Computed values

- TaMoN [P4/nmm, #129]: Eliashberg theory (on r2SCAN's linear response, with PBEsol's spin-orbit correction) ξ0 (clean limit, r2SCAN + any SOC correction) 1965 nm, r2SCAN λ⟨ω²⟩ with spin-orbit correction where applied 378 meV², ω_log 21.8 meV
- In2Te [P-3m1, #164], spin-orbit: if heavy: Eliashberg theory (on r2SCAN's linear response, with PBEsol's spin-orbit correction) ξ0 (clean limit, r2SCAN + any SOC correction) 819 nm, r2SCAN λ⟨ω²⟩ with spin-orbit correction where applied 41 meV²
- Sn2Se3 [P-3m1, #164]: Eliashberg theory (on r2SCAN's linear response, with PBEsol's spin-orbit correction) ξ0 (clean limit, r2SCAN + any SOC correction) 134 nm, r2SCAN λ⟨ω²⟩ with spin-orbit correction where applied 80 meV², ω_log 8.1 meV
- ordered Ta0.625Nb0.375 [P4/mmm, #123]: Eliashberg theory (on r2SCAN's linear response, with PBEsol's spin-orbit correction) ξ0 (clean limit, r2SCAN + any SOC correction) 29 nm, r2SCAN λ⟨ω²⟩ with spin-orbit correction where applied 258 meV², ω_log 12.7 meV
- Ca2Au3In4Si2 [Cmmm]: Eliashberg theory (on r2SCAN's linear response, with PBEsol's spin-orbit correction) ξ0 (clean limit, r2SCAN + any SOC correction) 666 nm, r2SCAN λ⟨ω²⟩ with spin-orbit correction where applied 158 meV², ω_log 11.6 meV
- Y3PtAl3Ge2 [P-62m, #189]: Eliashberg theory (on r2SCAN's linear response, with PBEsol's spin-orbit correction) ξ0 (clean limit, r2SCAN + any SOC correction) 80 nm, r2SCAN λ⟨ω²⟩ with spin-orbit correction where applied 260 meV², ω_log (r2SCAN, with any SOC correction) 15.8 meV
- TaNbB [Cmcm, #63], spin-orbit: if heavy: Eliashberg theory (on r2SCAN's linear response, with PBEsol's spin-orbit correction) ξ0 (clean limit, r2SCAN + any SOC correction) 1310 nm, r2SCAN λ⟨ω²⟩ with spin-orbit correction where applied 345 meV²
- Ta2Nb3Mo2 [I4mm, #107], spin-orbit: if heavy: Eliashberg theory (on r2SCAN's linear response, with PBEsol's spin-orbit correction) ξ0 (clean limit, r2SCAN + any SOC correction) 85 nm, r2SCAN Fermi-surface spread of the superconducting gap Δk, including any spin-orbit correction 43 %, r2SCAN λ⟨ω²⟩ with spin-orbit correction where applied 256 meV²
- Pd3Te8 [R-3, #148]: Eliashberg theory (on r2SCAN's linear response, with PBEsol's spin-orbit correction) ξ0 (clean limit, r2SCAN + any SOC correction) 237 nm, r2SCAN λ⟨ω²⟩ with spin-orbit correction where applied 80 meV², ω_log (r2SCAN, with any SOC correction) 9.6 meV
- ordered Hf0.5Zr0.5N [R-3m, #166]: Eliashberg theory (on r2SCAN's linear response, with PBEsol's spin-orbit correction) ξ0 (clean limit, r2SCAN + any SOC correction) 52 nm, r2SCAN λ⟨ω²⟩ with spin-orbit correction where applied 1164 meV², ω_log (r2SCAN, with any SOC correction) 25.9 meV
- In2SbTe [P4/mmm]: Eliashberg theory (on r2SCAN's linear response, with PBEsol's spin-orbit correction) ξ0 (clean limit, r2SCAN + any SOC correction) 436 nm, r2SCAN λ⟨ω²⟩ with spin-orbit correction where applied 67 meV², ω_log (r2SCAN, with any SOC correction) 9.2 meV
- Hf2NbIn [Fm-3m, #225], spin-orbit: if heavy: Eliashberg theory (on r2SCAN's linear response, with PBEsol's spin-orbit correction) ξ0 (clean limit, r2SCAN + any SOC correction) 546 nm, r2SCAN λ⟨ω²⟩ with spin-orbit correction where applied 101 meV²